formula & space group & case & method & remark & result \\
\hline
MgZn2In2O6 & R3m & on the lattice of CdZn2In2O6 & r²SCANh & - & theoretical minimum direct band gap 1.943 eV \\
MgCdSc8Zr2 & I4/mmm & +0.8% biaxial strain in the (110) plane & LDA & - & N(E) within ~0.4 eV of EF 1.486 states/eV per atom \\
ordered CsMgAuSe0.5S1.5 & Cm & - & PBEsol & - & ε(0) 10.6 \\
RbMgAuTe2 & Cmme & - & SOGGA & doubtful & electron effective mass 0.42 m_e \\